Computed values

Task: estimate the r²SCAN result for the Inᵢ defect in Ni₅B₂ (C2/c).
Answer: ΔV_rel(In_i) 22.3 Å³ and M_tot(host cell + one In atom) − M_tot(host cell) 0.00 μ_B